Calculated properties

When C on Si's site with added F near the interface of nitrided SiO2 on the polar faces of 4H-SiC (depth 0.7 Å into 4H-SiC measured from interface 1, the (0001) Si face of 4H-SiC facing nitrided SiO2) is calculated with HSE06 hybrid DFT (remark: one site in one model; this method missed its lab check), the transition level above valence band of 4H-SiC (+1/-1) is 1.59 eV.